First-principles data

zero-bias MIM junction of FE Hf<sub>0.5</sub>Zr<sub>0.5</sub>O<sub>2</sub>(001) (Pca2_1) with Mo(110) on both sides, 8 cation planes thick, ordered alloy, bcc Mo strained to fit the film, abrupt single-domain model, polarization counted from cubic fluorite, with 1/2 F added for each outermost cation at its top interface, polarized toward the top interface by RPBE on r²SCAN+rVV10 geometries (remark: not checked against measurements; includes any change in the interface's reconstruction) => energy change from the stoichiometric interface (relative to F2 at 0 K, uncorrected) -3.64 eV per F added